compound & space group & system & theory & remark & γ$_{surf}$ [J/m2] \\
\hline
Ag1 Pd6 V1 & Fm$\bar{3}$m, #225 & (1 0 0) slab & r²SCAN & - & 1.59 \\
B6 Ca2 O11 & P4bm, #100 & (1 0 0) slab & r²SCAN & - & 0.67 \\
N7 Zr6 & Cmcm, #63 & (0 0 1) slab & r²SCAN & - & 1.48 \\
Ga1 H2 Nb10 Sn7 V14 & Pmmm, #47 & (0 0 1) slab & r²SCAN & - & 1.94 \\
Hf3P4 & I-43d & (100) surface & r²SCAN & - & 1.07 \\
Bi1 Ga1 O3 & Pmc2$_{1}$, #26 & (0 1 2) slab & r²SCAN & - & 0.85 \\
MnFe5 & P63mc & (11-22) surface & r²SCAN & - & 1.95 \\
Au1 Zn1 & P2$_{1}$3, #198 & (1 0 0) slab & r²SCAN & - & 0.85 \\
Cs2AgI & Fm-3m & (110) surface & r²SCAN & - & 0.14 \\
MoFe3Al6Si2 & R-3m & (10-14) surface & r²SCAN & - & 1.68 \\
Pd6 S1 & P$\bar{3}$1c, #163 & (11$\bar{2}$3) slab & r²SCAN & - & 1.30 \\
BaZnO2 & P3121 & (11-22) surface & r²SCAN & - & 0.93 \\
CoSn-type FeSn & - & (10$\bar{1}$0) slab & r²SCAN & - & 1.02 \\
In1 Sb1 Sn3 & Imma, #74 & (1 0 1) slab & r2SCAN+rVV10 & perhaps lowered by a distortion & 0.69 \\
O4 Ti1 V2 & Fd$\bar{3}$m, #227 & (3 1 0) slab & r2SCAN+U & - & 1.67 \\
Ag2 As1 Cu1 S4 & I$\bar{4}$2m, #121 & (1 0 2) slab & r²SCAN & - & 0.32 \\